PET-MAD-S 1.6 (machine-learned potential) predicts that hexagonal Rb2NaBi (P63/mmc, No. 194) (in the unit cell of K2NaBi) has a G_VRH of 10.39 GPa, a VRH-averaged elastic modulus E of 25.79 GPa, a C11 of 33.63 GPa, a C12 of 8.98 GPa, a C13 of 8.01 GPa and a C33 of 32.13 GPa. GGA-PBEsol gives tetragonal Lu2BiO2 (I4/mmm, No. 139) (under an applied pressure of 8 GPa) a D(E) averaged from about 0.2 eV below to about 0.2 eV above EF of 0.108 states/eV per atom.